Calculated properties

SiICH3 adsorbed on Cu(111) by rev-vdW-DF2 (remark: some starts fell apart, so it may be short-lived) => sum of net atomic Bader charges over the adsorbate 0.06 e, adsorption-induced work function change at a coverage of one adsorbate per 0.9 nm² -0.76 eV, harmonic ν<sub>max</sub> of the adsorbate 2995 cm^-1
bare Ir(111), C atom (in C3H9AlN; bonded to 3 H and N; one of 3 alike) of reacted AlH3(NMe3) (split into C3H9AlN (on Ir) and 3 × H (on Ir)), coverage 0.98 per nm² by r2SCAN ΔSCF on r2SCAN+rVV10 geometries (remark: its lab check passed, but had no case like this; other products may be lower; the hole is probably overscreened in this small cell; a charge-transfer final state, so the main line may lie higher) => Fermi-referenced C 1s XPS binding energy calibrated to a single measured peak 287.74 eV
wurtzite GaN (P63mc), Mg on Ga's site next to Sc on Ga's site, charge -1, Cs symmetry by PBEsol at r2SCAN's lattice => average Mg–N bond length over 4 bonds to the defect Mg 2.040 Å
electron-impact ion-pair formation from gas-phase BrF<sub>5</sub> giving BrF<sub>4</sub>⁺ and F⁻ by r2SCAN-D4//ωB97X-D3(BJ) (remark: not checked against measurements) => thermochemical threshold at 0 K 10.08 eV
amorphous InGaZnO4 of low density (4.75 g/cm³), O atom (bonded to 2 In and 1 Ga; 3.93 Å from the defect) at an O vacancy holding one H (charge +1; as H on metal; the missing O was bonded to 1 In and 2 Ga; nearest metals In at 2.0 Å, Ga at 2.7 Å, Ga at 2.9 Å, Zn at 3.2 Å and Zn at 3.3 Å) by r²SCAN (remark: not checked against measurements; a learned potential made the glass; includes a lasting rearrangement of the glass; without the cell's charged background, about 0.2 eV higher per unit of positive charge; with the core hole its sign may differ) => initial-state O 1s core-level binding energy shift relative to the O average in the defect-free film -0.11 eV, ΔE<sub>B</sub>(O 1s, initial state) with respect to the same site in the defect-free cell 0.14 eV
SiH<sub>2</sub>I<sub>2</sub>* → SiHI<sub>2</sub>* + H* on the Si-terminated (10-11) surface of hexagonal MoSi<sub>2</sub> by RPBE//rev-vdW-DF2 (remark: the saddle is mainly another motion than the bond's breaking; further bonds break past the saddle) => transition-state energy relative to the gas-phase reactant 0.55 eV
gaseous Mo(PF3)3⁻, anion of: tris(trifluorophosphine)molybdenum by ωB97M-V//ωB97X-D3(BJ) => spin multiplicity of the ground state 2
PF<sub>3</sub>⁺ + RhH(PF<sub>3</sub>)<sub>3</sub> + 2e⁻ fragmentation channel of gas-phase RhH(PF<sub>3</sub>)<sub>4</sub> under electron impact by r2SCAN-D4//ωB97X-D3(BJ) (remark: not checked against measurements) => thermochemical threshold at 0 K 12.50 eV
a-In–Ga–Zn–O with cation ratio In:Ga:Zn = 1:3:6, O atom (of a hydroxyl; neighbours Zn at 1.96 Å (which has 4 O), Zn at 1.96 Å (5 O); H at 0.974 Å; 0.97 Å from the defect) at interstitial H (charge -1; as a hydroxyl; nearest metals Zn at 2.4 Å, Zn at 2.4 Å, Zn at 2.6 Å, Zn at 2.7 Å and In at 2.7 Å) by LAK on r2SCAN geometries (remark: such values missed their lab check; a learned potential made the glass; it may ionize in a larger cell; metals trap two of the electrons, and in HSE06 such forms are almost never as stable as charge +1) => ¹⁷O quadrupolar coupling constant C_Q -5.91 MHz, quadrupolar asymmetry parameter η<sub>Q</sub> 0.64
tetragonal TaAs (I4<sub>1</sub>md), unsupported nanowire of diameter 0.43 nm with its axis along [110], made, modeled as a periodic Ta<sub>2</sub>As<sub>2</sub> cell of 4 atoms by r²SCAN (remark: magnetic here, unlike the bulk, perhaps spuriously) => maximum atomic magnetic moment 0.87 μ_B, lowest site magnetic moment (largest moment taken as positive) -0.56 μ_B, net total of the atom-resolved magnetic moments (4-atom cell) 0.28 μ_B
a-HfO<sub>2</sub> slab with 6.7 surface OH per nm², inhibitor layer of 1,2-ethanedithiol (bound by ethanedithiol + OH* → C2H5S2* + H2O), A = 1.19 nm² per cell by ωB97M-V//r2SCAN+rVV10 (remark: r2SCAN+rVV10 missed its lab check on layers' densities and losses; one patch of a glass that a learned potential made; the full layer is unfavourable at 200 °C and 100 Pa) => saturation uptake per unit area, until sites run out or further molecules gain over 0.7 eV less than the first 3.3 molecules per nm²
simulation model 2 of a non-crystalline SiO<sub>2</sub> layer over non-crystalline InGaZnO<sub>4</sub>, O atom (bonded to 1 Si at 1.60 Å and 1 Zn at 1.91 Å with an angle of 124°; 3.2 Å from the defect's centre; 0.1 Å into the amorphous SiO2 from the interface) at an O vacancy with added 2 F (charge 0; 1.5 Å into the amorphous InGaZnO4 from the interface) in a stack by PBEsol ΔSCF on HSE06 geometries (remark: atoms' shifts narrowly missed their lab check; one small model of the interface; includes a wider rearrangement of the stack; includes this model's interface dipole) => oxygen 1s binding energy minus its average over the interior of the amorphous InGaZnO<sub>4</sub> lacking the defect -0.19 eV, O 1s core-level shift in the initial-state approximation, relative to the average for atoms inside the amorphous InGaZnO<sub>4</sub> in the absence of the defect -1.03 eV, ΔBE(O 1s), final-state component, w.r.t. avg. BE inside defect-free a-InGaZnO<sub>4</sub> 0.84 eV
Al3Sc (Pm-3m), free-standing 2.16 nm diameter [100] nanowire, 88 atoms per repeat, as Al66Sc22 by r²SCAN (remark: this method missed its lab check on elements' work functions) => work function Φ 3.92 eV
cubic Ti<sub>4</sub>P<sub>3</sub> (I-43d), relaxed using the r2SCAN functional by HSE06 + Boltzmann transport with a constant mean free path (remark: the same calculation in r2SCAN missed its lab check) => normal Hall coefficient at 295 K (low field, negative for n-type conduction) -3.17 ×10⁻¹⁰ m³/C
bare (010) face of beta-Ga<sub>2</sub>O<sub>3</sub>, surface Ga atom (bonded to 3 O, and to O of the adsorbate; 0.1 Å below the adsorbate-free surface's top heavy atom) beside reacted hexafluoroacetylacetone (enol) (split into C5HF6O2 (on Ga and O) and H (on O)), adsorbed at a surface density of 0.73 × 10¹⁴ per cm² by r2SCAN ΔSCF on r2SCAN+rVV10 geometries (remark: its lab check passed, but had no case like this; the surface is metastable, as it has a lower form; its calibration, in a metal, may not carry over; other products may be lower) => BE(Ga 2p3/2) relative to E<sub>vac</sub> of the surface prior to adsorption (single-line experimental calibration) 1123.44 eV
perovskite SrZrO3 with 2 Ca for Sr in 8 formula units, one quasi-random cell, stress-free, space group P21/m by r2SCAN+rVV10 (remark: not checked against measurements) => average Ca–ligand bond length 2.509 Å, shortest Ca bond length 2.387 Å, effective number of neighbours coordinating calcium 6.5, maximum displacement of calcium atoms from their ideal sites 0.26 Å, average Sr–ligand bond length 2.635 Å, shortest Sr bond length 2.470 Å
gas-phase reaction Al(CH3CH(CH2)CH3)2(CH2CHCH2) → Al(CH3CH(CH2)CH3)(CH2CHCH2)(CH3CHCH2) + CH3 by optB88-vdW//PBE0-D3(BJ) (remark: not checked against measurements) => ΔH<sub>rxn</sub> at 298 K 303.2 kJ/mol
an isolated pair of neutral P and Xe atoms, lowest electronic state found, relative to the separate atoms by scalar-relativistic PBE0 (remark: not checked against measurements) => energy relative to the separated atoms at R = 2 Å 3.825 eV, energy relative to the separated atoms at R = 2.2 Å 2.119 eV, energy relative to the separated atoms at R = 2.4 Å 1.487 eV, energy relative to the separated atoms at R = 2.6 Å 1.158 eV, energy relative to the separated atoms at R = 2.8 Å 0.638 eV, energy relative to the separated atoms at R = 3 Å 0.343 eV
hexagonal TaN (P-6m2), interstitial Ru (Ru<sub>i</sub>) diffusion by HSE06 on r2SCAN geometries (remark: not checked against measurements; a hybrid on so coarse a k-mesh is unreliable in a metal) => migration barrier within the (001) plane 2.51 eV
LaF<sub>3</sub>(0001) surface, reaction LaCl2* + F* + SiCl4(g) → LaCl3* + SiFCl3(g) at a top La atom (originally bonded to 9 F), surface area of 1.33 nm² per cell by RPBE//r2SCAN+rVV10 (remark: not checked against measurements) => reaction energy ΔE for taking up the ligand -0.36 eV
wurtzite AlN doped with 33.3% Y on the cation sites, (0001) film, in-plane biaxial strain +3%, a single quasi-random Al<sub>32</sub>Y<sub>16</sub>N<sub>48</sub> configuration by LDA (remark: the same calculation in r2SCAN+rVV10 missed its lab check) => basal-plane high-frequency permittivity ε<sub>∞</sub>,11, 3 ∥ c 5.66, electronic contribution-only relative permittivity ε<sub>∞</sub>,33, 3 ∥ c 5.79
diffusion of the Al self-interstitial along the Σ7 (321)[-111] symmetric tilt grain boundary in CsCl-type RuAl by RPBE (remark: not checked against measurements) => migration energy along [-111] 0.95 eV
HCOO* on Ni(111), in-plane cell area 0.85 nm² by rev-vdW-DF2 (remark: not checked against measurements) => Ē_f per adsorbate (θ = 1.2 nm⁻², zero of energy: H<sub>2</sub>O(g), CH<sub>4</sub>(g), H<sub>2</sub>(g)) 1.13 eV, Ē_f per adsorbate (θ = 2.4 nm⁻², zero of energy: H<sub>2</sub>O(g), CH<sub>4</sub>(g), H<sub>2</sub>(g)) 1.12 eV, Ē_f per adsorbate (θ = 3.5 nm⁻², zero of energy: H<sub>2</sub>O(g), CH<sub>4</sub>(g), H<sub>2</sub>(g)) 1.12 eV, Ē_f per adsorbate (θ = 4.7 nm⁻², zero of energy: H<sub>2</sub>O(g), CH<sub>4</sub>(g), H<sub>2</sub>(g)) 1.12 eV, Ē_f per adsorbate (θ = 5.9 nm⁻², zero of energy: H<sub>2</sub>O(g), CH<sub>4</sub>(g), H<sub>2</sub>(g)) 1.20 eV, Ē_f per adsorbate (θ = 7.1 nm⁻², zero of energy: H<sub>2</sub>O(g), CH<sub>4</sub>(g), H<sub>2</sub>(g)) 1.24 eV
α-PbO2-type TiO2 with 2 Al for Ti and 1 O vacancy in 16 formula units, lowest arrangement found, stress-free, space group P1 by r2SCAN+rVV10 (remark: not checked against measurements; the α-PbO2-type cell's phonons weren't tested) => smallest unit-cell parameter 4.522 Å, second-longest unit-cell edge 4.871 Å, lattice constant along the longest crystallographic axis 5.477 Å, formula-unit volume 30.15 Å3, largest displacement magnitude u<sub>max</sub> from ideal positions 0.40 Å